Computed values

hexagonal Cs₂TcO₃F₃ (P6₃mc, #186) by r2SCAN+rVV10 => signed distance to the hull of all other phases (positive above) 30 meV per atom
(100) monoclinic Cu₇O₈ surface (C2/m, #12) by r2SCAN+U+rVV10 => surface energy σ 0.39 J/m2
monoclinic MoCoGeAs (P2₁/m, #11) by r2SCAN => magnetic moment 0.00 μ_B/atom
Mg16Al13 (I-43m), (211) surface by r2SCAN => surface energy σ 0.83 J/m2